| crystal | space group | case | functional | result |
|---|---|---|---|---|
| Na2Y2B2TeO10 | P21/c | - | r2SCAN | calculated minimum direct band gap 3.94 eV |
| TlO(OH) | No. 160 | scheme: MBD-FI, parts: layers | HSE06+MBD-FI (on r2SCAN+rVV10's structures) | HSE06+MBD-FI exfoliation energy 56.5 meV/Å^2 |